First-principles data

r2SCAN+rVV10 gives Ba3InN in Pm-3m a crystal density of 5.22 g/cm³, a ΔE vs. competing phases of 69 meV per atom, a cohesive energy Ec of 3.37 eV/atom and a Fermi-level density of states of 0.71 per eV per atom.
r2SCAN meta-GGA predicts that AcIrSi3 in I4mm has a crystal density of 8.80 g/cm³, a ΔE vs. competing phases of -88 meV per atom, a cohesive energy Ec of 5.75 eV/atom and a Fermi-level density of states of 0.31 per eV per atom.